crystal & case & functional & remark & Et − Ev (+2/0), 4H-SiC [eV] & Et − Ev (0/-1), 4H-SiC [eV] \\
\hline
interstitial carbon near the interfaces of SiO2 on the polar basal faces of 4H-SiC & amorphous SiO2 on 4H-SiC(000-1) (C face), interface no. 2, 2.2 Å from the interface into the SiO2, coordinated by 2 O + 1 Si at q = +2 and by 1 O + 2 Si at q = -2 & HISS & one site in one model; includes a wider rearrangement of the stack; the same calculation in HSE06 missed its lab check & 1.01 & 3.27 \\